Relaxed structures from a DFT study of an ordered monolayer of the amine C4H11N (R-NH2 → RNH2*, R = butyl) on bare RuAl(110)

They can include metastable forms, forms that only their symmetry keeps from distorting, and reference structures, such as a clean host or a free molecule. Many lattices were held, and may come from another functional. Learned potentials proposed many of the starting structures, and made any amorphous part.

A slab (12 Al, 8 C, 22 H, 2 N and 12 Ru atoms), relaxed in rev-vdW-DF2 with the first 12 atoms held:
56
Lattice="-5.9535 4.2098 0 -2.9768 -4.2098 0 0 0 30" pbc="T T F"
Ru -2.977 -2.105 1
Al -7.442 0 1
Al -4.465 0 1
Al -1.488 0 1
Ru -5.954 2.105 1
Ru -2.977 2.105 1
Al -4.465 -2.105 3.105
Al -1.488 -2.105 3.105
Ru -5.954 0 3.105
Ru -2.977 0 3.105
Ru 0 0 3.105
Al -4.465 2.105 3.105
Ru -5.952 -2.1 5.201
Ru -2.976 -2.105 5.206
Al -7.466 0.002 5.194
Al -4.436 0.001 5.223
Ru -5.95 2.105 5.195
Al -1.488 0.003 5.279
Al -4.477 -2.141 7.274
Al -1.483 -2.058 7.267
Ru -5.994 -0.018 7.261
Al -4.485 2.073 7.288
Ru -8.858 0.012 7.45
Ru -3.025 0.003 7.459
H -4.372 -0.45 9.566
N -3.39 -0.16 9.712
N -5.962 4.135 9.688
H -0.929 0.346 9.845
H -6.042 3.129 9.875
H -2.876 -0.979 10.053
H -7.692 1.536 10.152
H -6.983 -0.047 10.422
H -2.411 1.545 10.501
H -4.166 1.621 10.465
C -7.916 0.532 10.56
C -3.322 0.942 10.69
C -8.325 0.622 12.029
H -3.284 -2.965 12.12
C -3.356 0.462 12.14
H -2.502 -0.223 12.312
H -4.271 -0.141 12.3
H -5.625 3.826 12.398
H -6.952 2.203 12.539
H -6.318 0.58 12.824
C -7.227 1.202 12.918
H -5.385 -1.991 12.963
H -4.175 2.258 13.014
C -3.302 1.597 13.161
C -7.639 1.302 14.386
H -2.577 -2.27 14.506
C -3.267 1.098 14.605
H -7.886 0.306 14.794
H -4.155 0.485 14.836
H -2.376 0.475 14.786
H -6.836 1.727 15.008
H -3.241 1.933 15.324

A slab (12 Al, 8 C, 22 H, 2 N and 12 Ru atoms), relaxed in rev-vdW-DF2 with the first 12 atoms held:
56
Lattice="8.9303 0 0 0 4.2098 0 0 0 30" pbc="T T F"
Al 1.488 0 1
Al 4.465 0 1
Al 7.442 0 1
Ru 0 2.105 1
Ru 2.977 2.105 1
Ru 5.954 2.105 1
Ru 0 0 3.105
Ru 2.977 0 3.105
Ru 5.954 0 3.105
Al 1.488 2.105 3.105
Al 4.465 2.105 3.105
Al 7.442 2.105 3.105
Ru 2.979 2.102 5.211
Ru 5.952 2.103 5.211
Ru 8.928 2.102 5.187
Al 1.508 4.206 5.199
Al 7.417 4.206 5.217
Al 4.467 4.206 5.259
Ru 0.014 0.018 7.268
Al 1.481 2.116 7.281
Al 4.469 2.111 7.277
Al 7.463 2.118 7.269
Ru 2.936 4.207 7.423
Ru 5.989 4.194 7.44
H 7.33 0.509 9.56
N 2.94 0.162 9.659
N 6.331 0.28 9.687
H 3.108 1.165 9.8
H 5.846 1.165 9.855
H 3.801 3.882 9.916
H 0.912 0.263 10.125
H 1.61 2.866 10.26
C 1.804 3.929 10.492
H 5.288 2.91 10.644
C 6.158 3.576 10.831
H 7.046 2.92 10.871
C 2.012 4.136 11.99
C 5.952 0.111 12.148
H 5.039 0.733 12.057
H 2.248 0.993 12.185
H 6.788 0.82 12.294
H 2.897 3.559 12.329
H 8.849 0.105 12.484
H 0.545 2.667 12.601
C 0.792 3.725 12.817
H 5.006 2.691 13.202
C 5.821 3.417 13.373
H 6.742 2.817 13.483
C 1.006 3.914 14.318
H 4.617 0.554 14.6
H 1.242 0.756 14.553
H 1.848 3.3 14.68
C 5.55 4.18 14.669
H 6.367 0.675 14.898
H 0.114 3.634 14.902
H 5.452 3.494 15.524

A slab (12 Al, 8 C, 22 H, 2 N and 12 Ru atoms), relaxed in rev-vdW-DF2 with the first 12 atoms held:
56
Lattice="-5.9535 4.2098 0 -2.9768 -4.2098 0 0 0 30" pbc="T T F"
Ru -2.977 -2.105 1
Al -7.442 0 1
Al -4.465 0 1
Al -1.488 0 1
Ru -5.954 2.105 1
Ru -2.977 2.105 1
Al -4.465 -2.105 3.105
Al -1.488 -2.105 3.105
Ru -5.954 0 3.105
Ru -2.977 0 3.105
Ru 0 0 3.105
Al -4.465 2.105 3.105
Ru -2.981 -2.107 5.19
Al -7.414 -0.002 5.219
Al -1.515 0.001 5.2
Ru -5.947 2.107 5.194
Ru -2.978 2.105 5.212
Al -4.463 0.001 5.283
Al -1.502 -2.115 7.246
Al -4.462 -2.061 7.285
Ru -0.025 0.001 7.261
Al -4.48 2.072 7.291
Ru -6.009 -0.019 7.45
Ru -2.906 0.019 7.456
H -7.313 0.526 9.626
N -2.908 -0.197 9.703
N -6.328 0.226 9.693
H -3.406 -1.093 9.758
H -0.955 -0.876 10.011
H -3.547 0.524 10.05
H -5.779 1.052 9.956
H -5.333 -1.498 10.378
C -1.697 -0.252 10.547
H -1.263 0.764 10.576
H -4.107 2.723 10.608
C -6.177 -0.855 10.685
H -2.352 -1.822 11.877
C -1.967 -0.784 11.954
C -5.975 -0.357 12.114
H -5.101 0.326 12.131
H -2.772 -0.191 12.429
H -6.846 0.249 12.425
H -5.898 2.808 12.399
H -4.883 -2.097 12.771
H -3.292 -3.95 12.876
C -0.73 -0.767 12.852
C -5.738 -1.487 13.117
H -3.64 2.05 13.12
C -1.022 -1.232 14.278
H -7.411 1.964 14.284
C -5.47 -0.987 14.536
H -4.582 -0.333 14.564
H -1.744 -0.56 14.77
H -6.323 -0.404 14.921
H -6.064 2.953 14.896
H -5.292 -1.821 15.232

A slab (8 Al, 4 C, 11 H, 1 N and 8 Ru atoms), relaxed in rev-vdW-DF2 with the first 8 atoms held:
32
Lattice="-2.9768 4.2098 0 -2.9768 -4.2098 0 0 0 30" pbc="T T F"
Ru -2.977 -2.105 1
Al -4.465 0 1
Al -1.488 0 1
Ru -2.977 2.105 1
Al -1.488 -2.105 3.105
Ru -2.977 0 3.105
Ru 0 0 3.105
Al -1.488 2.105 3.105
Ru -2.979 -2.126 5.2
Al -4.426 -0.003 5.21
Al -1.534 -0.002 5.248
Ru -2.979 2.122 5.201
Al -1.473 -2.063 7.292
Ru -5.9 0.011 7.271
Al -1.477 2.077 7.296
Ru -3.013 0.006 7.485
N -2.719 -0.009 9.707
H -1.752 0.338 9.717
H -2.676 -1.001 9.965
H -5.401 -0.228 10.076
H -3.807 1.705 10.217
C -3.565 0.728 10.672
C -4.826 -0.049 11.012
H -4.533 -1.047 11.395
H -3.255 -2.718 11.593
H -3 0.921 11.606
H -1.382 -0.776 12.05
C -2.706 -3.554 12.067
C -0.712 -0.28 12.769
H -5.027 1.118 12.827
H -3.147 3.138 13.312
H -1.336 0.258 13.5

A slab (8 Al, 4 C, 11 H, 1 N and 8 Ru atoms), relaxed in rev-vdW-DF2 with the first 8 atoms held:
32
Lattice="5.9535 0 0 0 4.2098 0 0 0 30" pbc="T T F"
Al 1.488 0 1
Al 4.465 0 1
Ru 0 2.105 1
Ru 2.977 2.105 1
Ru 0 0 3.105
Ru 2.977 0 3.105
Al 1.488 2.105 3.105
Al 4.465 2.105 3.105
Ru 0.002 2.103 5.197
Ru 2.977 2.104 5.206
Al 1.507 4.208 5.233
Al 4.449 4.207 5.217
Ru 5.936 0.008 7.288
Al 1.48 2.114 7.284
Al 4.457 2.111 7.296
Ru 2.981 0.001 7.453
N 2.725 0.087 9.674
H 1.766 0.458 9.684
H 4.006 1.719 9.984
H 2.655 3.33 10.007
H 5.309 3.8 10.205
C 3.619 0.866 10.566
C 4.782 0.031 11.079
H 0.329 1.569 11.275
H 3.046 1.258 11.432
H 4.382 3.404 11.681
C 5.752 0.851 11.931
H 1.402 3.575 12.052
H 5.176 1.468 12.646
C 0.799 0.006 12.717
H 1.491 0.639 13.295
H 0.282 3.553 13.43

A slab (8 Al, 4 C, 11 H, 1 N and 8 Ru atoms), relaxed in rev-vdW-DF2 with the first 8 atoms held:
32
Lattice="-2.9768 4.2098 0 -2.9768 -4.2098 0 0 0 30" pbc="T T F"
Ru -2.977 -2.105 1
Al -4.465 0 1
Al -1.488 0 1
Ru -2.977 2.105 1
Al -1.488 -2.105 3.105
Ru -2.977 0 3.105
Ru 0 0 3.105
Al -1.488 2.105 3.105
Ru -2.971 -2.123 5.198
Al -4.422 -0.001 5.227
Al -1.528 0 5.236
Ru -2.976 2.122 5.2
Al -1.496 -2.091 7.301
Ru -5.944 -0.006 7.273
Al -1.48 2.087 7.286
Ru -2.995 0 7.478
N -3.047 0.119 9.724
H -5.038 -0.451 9.923
H -3.142 1.126 9.895
H -2.104 -0.15 10.027
H -3.855 -1.699 10.358
C -4.087 -0.622 10.466
C -4.243 -0.229 11.933
H -4.467 0.854 11.995
H -3.311 3.298 11.995
H -3.294 -0.385 12.484
H -2.141 2.117 12.594
C -2.392 3.194 12.607
C -2.674 3.645 14.038
H -2.974 -3.713 14.065
H -3.483 3.056 14.498
H -4.756 -0.672 14.673

A slab (20 Al, 8 C, 22 H, 2 N and 20 Ru atoms), relaxed in rev-vdW-DF2 with the first 20 atoms held:
72
Lattice="2.9768 8.4196 0 -5.9535 4.2098 0 0 0 30" pbc="T T F"
Ru -2.977 2.105 1
Ru 0 2.105 1
Al -4.465 4.21 1
Al -1.488 4.21 1
Al 1.488 4.21 1
Ru -2.977 6.315 1
Ru 0 6.315 1
Al -1.488 8.42 1
Al 1.488 8.42 1
Ru -2.977 10.524 1
Ru 0 0 3.105
Al -1.488 2.105 3.105
Ru -2.977 4.21 3.105
Ru 0 4.21 3.105
Al -4.465 6.315 3.105
Al -1.488 6.315 3.105
Al 1.488 6.315 3.105
Ru -2.977 8.42 3.105
Ru 0 8.42 3.105
Al -1.488 10.524 3.105
Ru -0.002 2.104 5.198
Al -4.482 4.208 5.241
Al -1.488 4.209 5.197
Ru -2.974 6.317 5.194
Ru -0.004 6.32 5.196
Al -4.453 8.42 5.226
Al -1.508 8.419 5.24
Al 1.509 8.415 5.226
Ru -2.972 10.523 5.205
Ru -0.001 10.516 5.199
Al -1.479 2.093 7.3
Ru -2.937 4.21 7.299
Ru -0.019 4.214 7.307
Al -4.459 6.308 7.258
Al -1.493 6.342 7.305
Al 1.489 6.329 7.269
Ru 0.014 8.426 7.304
Al -1.481 10.52 7.298
Ru -5.94 4.203 7.474
Ru -3.014 8.422 7.451
H 0.279 4.237 9.504
N -5.608 4.346 9.7
H -4.628 4.657 9.673
N -3.026 8.46 9.699
H -2.052 8.733 9.866
H -0.657 1.947 10.037
H 1.967 6.089 9.953
H -3.111 7.484 10.005
H 0.691 8.42 10.073
H -2.606 11.813 10.081
H -2.179 4.623 10.188
H -0.437 6.421 10.399
C 0.591 4.546 10.541
C -3.955 9.325 10.471
C -0.463 1.011 10.587
C 1.206 8.776 10.993
C -0.426 5.55 11.08
H -0.151 10.45 11.055
H 0.588 3.623 11.15
C -1.835 4.971 11.183
H 0.113 1.265 11.501
H -3.572 9.486 11.499
H -2.551 5.725 11.557
H 1.424 7.884 11.612
C 0.3 9.734 11.77
H -1.869 4.116 11.875
H -1.394 8.355 11.948
H -0.099 5.922 12.069
H -2.063 1.921 12.462
C -0.783 9.02 12.58
H -1.459 9.737 13.072
H -0.332 8.391 13.365

A slab (20 Al, 8 C, 22 H, 2 N and 20 Ru atoms), relaxed in rev-vdW-DF2 with the first 20 atoms held:
72
Lattice="-8.9303 8.4196 0 -2.9768 -4.2098 0 0 0 30" pbc="T T F"
Ru -2.977 -2.105 1
Al -4.465 0 1
Al -1.488 0 1
Ru -8.93 2.105 1
Ru -5.954 2.105 1
Ru -2.977 2.105 1
Al -10.419 4.21 1
Al -7.442 4.21 1
Al -4.465 4.21 1
Ru -8.93 6.315 1
Al -4.465 -2.105 3.105
Al -1.488 -2.105 3.105
Ru -5.954 0 3.105
Ru -2.977 0 3.105
Ru 0 0 3.105
Al -7.442 2.105 3.105
Al -4.465 2.105 3.105
Ru -8.93 4.21 3.105
Ru -5.954 4.21 3.105
Al -7.442 6.315 3.105
Ru -2.974 -2.094 5.205
Al -7.426 -0.004 5.231
Al -4.495 -0.005 5.231
Al -1.456 0.004 5.231
Ru -8.932 2.106 5.2
Ru -5.956 2.103 5.2
Ru -2.977 2.097 5.202
Al -10.441 4.211 5.225
Al -7.437 4.209 5.2
Ru -8.926 6.311 5.199
Al -4.468 -2.1 7.309
Ru -2.976 0.001 7.286
Al -7.442 2.115 7.298
Al -4.471 2.087 7.283
Ru -8.925 4.208 7.293
Ru -5.959 4.213 7.316
Al -10.406 6.329 7.285
Al -7.443 6.312 7.312
Ru -5.986 -0.006 7.464
Ru -11.882 4.215 7.466
H -5.665 3.861 9.554
N -0.068 0.028 9.702
N -5.915 0.11 9.716
H -4.929 -0.143 9.849
H -1.067 0.216 9.846
H -2.277 -2.266 10.026
H -5.997 1.104 9.953
H -8.826 7.48 9.995
H -3.713 2.464 10.275
H -7.518 5.518 10.302
H -8.058 1.896 10.387
H -10.091 4.822 10.381
C -11.136 5.157 10.501
C -3.804 3.513 10.612
C -5.258 3.954 10.598
C -8.483 1.165 11.104
H -5.838 3.241 11.217
C -6.999 5.665 11.267
H -1.768 1.24 11.595
H -7.169 6.699 11.608
H -3.877 -1.438 11.738
H -6.399 -0.64 11.652
C -2.613 -3.166 11.972
H -7.458 4.984 12.005
H -7.962 1.315 12.07
C -3.954 -2.454 12.172
H -11.583 4.242 12.42
H -10.755 5.803 12.52
C -4.38 -2.363 13.636
H -5.334 -1.825 13.747
H -1.532 0.843 14.071
H -3.624 -1.835 14.239

A slab (20 Al, 8 C, 22 H, 2 N and 20 Ru atoms), relaxed in rev-vdW-DF2 with the first 20 atoms held:
72
Lattice="2.9768 8.4196 0 -5.9535 4.2098 0 0 0 30" pbc="T T F"
Ru -2.977 2.105 1
Ru 0 2.105 1
Al -4.465 4.21 1
Al -1.488 4.21 1
Al 1.488 4.21 1
Ru -2.977 6.315 1
Ru 0 6.315 1
Al -1.488 8.42 1
Al 1.488 8.42 1
Ru -2.977 10.524 1
Ru 0 0 3.105
Al -1.488 2.105 3.105
Ru -2.977 4.21 3.105
Ru 0 4.21 3.105
Al -4.465 6.315 3.105
Al -1.488 6.315 3.105
Al 1.488 6.315 3.105
Ru -2.977 8.42 3.105
Ru 0 8.42 3.105
Al -1.488 10.524 3.105
Ru 0.001 2.106 5.194
Al -4.473 4.207 5.202
Al -1.47 4.212 5.235
Al 1.47 4.211 5.23
Ru -2.976 6.316 5.197
Ru -0.001 6.318 5.205
Al -1.471 8.417 5.244
Al 1.483 8.417 5.231
Ru -2.975 10.516 5.197
Ru -0.002 10.522 5.192
Al -1.495 2.12 7.256
Ru -5.937 4.217 7.33
Ru -3.005 4.219 7.293
Al -4.477 6.323 7.29
Al -1.491 6.327 7.289
Al 1.485 6.307 7.28
Ru -2.991 8.42 7.313
Al -1.488 10.51 7.294
Ru 0.038 8.427 7.444
Ru -0.006 4.22 7.466
H -0.152 0.25 9.471
N -0.24 4.079 9.703
H -3.435 8.024 9.717
N -0.025 8.434 9.68
H -1.14 4.56 9.815
H -0.924 8.905 9.829
H -0.434 3.085 9.865
H -0.183 7.446 9.903
H 2.227 7.222 10.309
H -1.909 1.645 10.396
H -3.79 4.187 10.394
C 2.354 8.312 10.431
H 0.996 5.593 10.471
C 0.999 8.98 10.6
C 0.745 4.545 10.707
H -4.251 6.832 10.729
C -3.955 7.898 10.698
H -1.598 6.669 11.168
H -1.333 11.099 11.168
C -4.23 3.771 11.319
C -5.61 4.373 11.583
H 0.657 8.863 11.65
H -2.431 9.121 11.639
H 0.433 1.254 11.749
H 0.291 4.523 11.719
C -2.997 8.195 11.854
C -2.042 7.027 12.113
H -3.538 3.946 12.158
H -3.055 12.38 12.52
H -2.584 6.174 12.55
H -1.226 7.298 12.801
H -3.568 8.404 12.778
